{"compound": "TiNiGa", "space_group": "P63/mmc", "system": "no spin", "method": "r2SCAN", "ΔEf [eV/atom]": -0.53}